Task: estimate the r2SCAN+rVV10 result for BeGa2Te4 (I-4).
Answer: total magnetic moment per atom 0.00 Bohr magnetons per atom

Task: estimate the r2SCAN+rVV10 result for CsCd4As3 (P4/mmm).
Answer: total magnetic moment per atom 0.00 Bohr magnetons per atom

Task: estimate the r2SCAN+rVV10 result for In2ThSe3 (P2_1/m).
Answer: total magnetic moment per atom 0.00 Bohr magnetons per atom

Q: What does r2SCAN+rVV10 give for Hg8Zn3NiSe12 (P1)?
A: The total magnetic moment per atom is 0.00 Bohr magnetons per atom.

Q: What does r2SCAN give for MgMo2O7 (P2_1/c)?
A: The total magnetic moment per atom is 0.00 Bohr magnetons per atom.

Q: What does PBEsol give for TaN (P-62m)?
A: The total magnetic moment per atom is 0.00 Bohr magnetons per atom.

Task: estimate the r2SCAN+rVV10 result for LiBa8Ag7Te8F8 (I-4m2).
Answer: total magnetic moment per atom 0.00 Bohr magnetons per atom

Task: estimate the r2SCAN result for AlCr4Se8 (F-43m).
Answer: total magnetic moment per atom 0.85 Bohr magnetons per atom

Q: What does r2SCAN give for Pd5PbSi (P4/mmm)?
A: The total magnetic moment per atom is 0.00 Bohr magnetons per atom.

Q: What does r2SCAN give for Y4N2Se2S (C2/m)?
A: The total magnetic moment per atom is 0.00 Bohr magnetons per atom.

Task: estimate the r2SCAN result for InCl3 (C2/m).
Answer: total magnetic moment per atom 0.00 Bohr magnetons per atom

Q: What does r2SCAN+rVV10 give for Mg2PtGa (P6_3/mmc)?
A: The total magnetic moment per atom is 0.00 Bohr magnetons per atom.

Q: What does PBEsol give for Ti8W2Ir (C2/m)?
A: The total magnetic moment per atom is 0.00 Bohr magnetons per atom.

Task: estimate the r2SCAN result for TiOF (P4_2/m) (remark: the magnetic order is undecided).
Answer: total magnetic moment per atom 0.33 Bohr magnetons per atom

Task: estimate the r2SCAN result for Ba3CaNb2O9 (P-3m1).
Answer: total magnetic moment per atom 0.00 Bohr magnetons per atom

Q: What does r2SCAN+rVV10 give for arsenolite (As4O6)?
A: The total magnetic moment per atom is 0.00 Bohr magnetons per atom.

Task: estimate the r2SCAN result for Cu24Al7Pb (Imm2).
Answer: total magnetic moment per atom 0.00 Bohr magnetons per atom

Task: estimate the r2SCAN result for Ir3Cu (R-3m).
Answer: total magnetic moment per atom 0.00 Bohr magnetons per atom

Task: estimate the r2SCAN result for CaNi2P2 (I4/mmm).
Answer: total magnetic moment per atom 0.00 Bohr magnetons per atom

Q: What does r2SCAN+U give for Cu11Mn13O32 (R32)?
A: The total magnetic moment per atom is 0.50 Bohr magnetons per atom.

Q: What does r2SCAN give for YFe2Ga (Pmma)?
A: The total magnetic moment per atom is 1.07 Bohr magnetons per atom.

Q: What does r2SCAN give for TaCuGa2 (I4/mmm)?
A: The total magnetic moment per atom is 0.00 Bohr magnetons per atom.

Q: What does r2SCAN+rVV10 give for SiTeS (I2_12_12_1)?
A: The total magnetic moment per atom is 0.00 Bohr magnetons per atom.

Q: What does r2SCAN give for Zr2MnFe3 (R-3m)?
A: The total magnetic moment per atom is 1.18 Bohr magnetons per atom.